Calculated properties

compound; space group; system; method; remark; lattice thermal conductivity at 200 K [W/(m K)]; lattice thermal conductivity at 400 K [W/(m K)]; lattice thermal conductivity at 600 K [W/(m K)]
zinc-blende GeSi; -; C(i) center, ordered configuration, +1 charge state, spin moment 1 μB, carrier scattering excluded, defect density 1e20 cm⁻³; HSE06 (partly with r2SCAN force constants) + T-matrix and Boltzmann transport; "the same calculation in r2SCAN missed its lab check on dopants that give free carriers; leaves out scattering by the defect's spin or reorientation; from a small supercell, whose images affect the defect strongly; the real, disordered material conducts heat much less well"; 65.6; 38.6; 29.3
monoclinic Ga2O3; -; Ce(Ga) center, octahedral Ga site, +1 charge state, free-carrier scattering neglected, defect concentration 1×10²⁰ cm⁻³, directionally averaged; PBEsol (partly with r2SCAN force constants) + T-matrix and Boltzmann transport; "the same calculation in r2SCAN missed its lab check on dopants that give free carriers; the defect's scattering is probably a little low"; 17.3; 9.30; 6.51
wurtzite BeO; -; As(i) center, charge state +3, free-carrier scattering neglected, defect concentration 1 × 10²⁰ cm⁻³, directionally averaged; r2SCAN + T-matrix and Boltzmann transport; "this method missed its lab check on dopants that give free carriers; the defect's scattering is probably a little low"; 115; 80.0; 64.4
zinc-blende InP; -; Al(i) center, defect charge +2, spin moment 1 μB, 1×10²⁰ defects per cm³, phonon-electron scattering not included; HSE06 (partly with r2SCAN force constants) + T-matrix and Boltzmann transport; "the same calculation in r2SCAN missed its lab check on dopants that give free carriers; the defect's scattering is probably a little low; leaves out scattering by the defect's spin or reorientation"; 41.8; 23.1; 16.2
zinc-blende ZnTe; -; Si(Zn) center, q = 0, Si displaced into an interstitial–vacancy-like geometry, n_def = 1 × 10²⁰ cm⁻³; PBEsol (partly with r2SCAN force constants) + T-matrix and Boltzmann transport; the same calculation in r2SCAN missed its lab check; 13.5; 8.21; 5.74
zinc-blende AlAs; -; P(i) center, charge state -1, free-carrier scattering neglected, defect concentration 1 × 10²⁰ cm⁻³; r2SCAN + T-matrix and Boltzmann transport; "this method missed its lab check on dopants that give free carriers; the defect's scattering is probably a little low"; 41.4; 25.6; 19.2
4H-SiC; -; W(C) center, 4H, C(h) site, q = +2, W off-site in an interstitial-vacancy-like geometry, no phonon-carrier scattering, n_def = 1e20 cm⁻³, isotropic average; PBEsol (partly with r2SCAN force constants) + T-matrix and Boltzmann transport; "the same calculation in r2SCAN missed its lab check on dopants that give free carriers; the defect's scattering is probably a little low; from a small supercell, whose images affect the defect strongly"; 106; 65.4; 51.2
cubic diamond (C); -; Mg(C) center, charge q = 0, 2S = 2, n_def = 1×10²⁰ cm⁻³; PBEsol (partly with r2SCAN force constants) + T-matrix and Boltzmann transport; "the same calculation in r2SCAN missed its lab check; leaves out scattering by the defect's spin or reorientation; rough, as its spin state depends on the k-points; sensitive to a small gap between the defect's levels"; 389; 291; 289
cubic BAs; -; Cl(As) center, charge state +2, free-carrier scattering neglected, defect concentration 1 × 10²⁰ cm⁻³; HSE06 (partly with r2SCAN force constants) + T-matrix and Boltzmann transport; "the same calculation in r2SCAN missed its lab check on dopants that give free carriers; from a small supercell, whose images affect the defect strongly; rough, as an atom is too loosely held to be harmonic"; 115; 89.3; 77.1
zinc-blende InAs; F-43m, no. 216; Al(i) center, charge state +3, free-carrier scattering neglected, defect concentration 1 × 10²⁰ cm⁻³; r2SCAN + T-matrix and Boltzmann transport; "this method missed its lab check on dopants that give free carriers; the defect's scattering is probably a little low; the host's gap nearly or wholly closes in this functional"; 19.3; 10.4; 7.09
alpha-Al2O3; R-3c; S on O's site, charge +4, S relaxed off the site, like an interstitial beside a vacancy, no free-carrier scattering, 1e20 defects/cm³, averaged over directions; HSE06 (partly with r2SCAN force constants) + T-matrix and Boltzmann transport; "the same calculation in r2SCAN missed its lab check on dopants that give free carriers; the defect's scattering is probably a little low"; 34.8; 18.0; 12.9
GaInZnO4; R3m, no. 160; Ce(In) center, modeled as ordered, 1 x 10^20 defects per cm^3 of charge +1, ignoring phonon scattering by free carriers, mean over all directions; HSE06 (partly with r2SCAN force constants) + T-matrix and Boltzmann transport; "the same calculation in r2SCAN missed its lab check on dopants that give free carriers; the defect's scattering is probably a little low; the real, disordered material conducts heat much less well"; 37.9; 16.1; 10.2
β-Si3N4; -; Al(Si) center, charge state 0, 1 unpaired electron, defect density 1e20 cm⁻³, isotropic average; HSE06 (partly with r2SCAN force constants) + T-matrix and Boltzmann transport; "the same calculation in r2SCAN missed its lab check; leaves out scattering by the defect's spin or reorientation; this method makes the pure crystal's conductivity far too high"; 184; 92.1; 62.0